Computed values

Al₂Se₄Zn (Pmm2), gap: HSE06, wavelength: 589, thickness: 500; r2SCAN with independent particles and HSE06's gap; spread of the onset of absorption between polarisations: 0.94 eV; absorption coefficient at 589 nm: 0.00 per μm; limiting solar efficiency of a film 500 nm thick: 8.4 %; electronic permittivity by independent particles: 5.70
B₂O₃ (C2), gap: HSE06, wavelength: 200, thickness: 500; r2SCAN+rVV10 with independent particles and HSE06's gap; spread of the onset of absorption between polarisations: 0.22 eV; absorption coefficient at 200 nm: 0.00 per μm; electronic permittivity by independent particles: 2.24; Abbe number: 76.9